Simulation summary

| Formula | Case | Method | Bond length from Hf to the ligand's phosphoryl O [Å] | Shortest bond length from Hf to water [Å] | Longest bond length from Hf to water [Å] |
|---|---|---|---|---|---|
| [Hf(H2PO4)2(H2O)6]2+ in water | dodecahedral, singlet, ligand bound by 2 phosphoryl O, protonated at phosphoryl O ×4; ligand, in any protonation state: phosphate | B3LYP-D4/C-PCM with no outer waters | 2.067 | 2.253 | 2.307 |